DFT results

Within r²SCAN, Te(Sb) (site 2 of 2) in trizinc diantimonide [P-1, #2] (1-in-12 replacement) is found to have an a-axis lattice constant of 4.440 Å, a cell parameter along the b axis of 7.599 Å, a lattice constant c of 8.622 Å, an average nearest-neighbor distance at the 6-coordinate dopant site of 2.921 Å and a ΔV/V (per-atom volumes) of -0.472 %.
Al₂Cu₃Pd₄ [P-3m1, #164] was studied in r²SCAN, where its atomic volume equals 13 Å³ per atom.
Within r²SCAN, CuNi₂Ru [R3m, #160] is found to have an atomic volume of 12 Å³ per atom.
Within PBEsol, a (11-20) film of GaNTi₂ (around 9 Å in thickness, indices relative to the ordered structure's axes) is found to have a work function φ of 3.3 eV.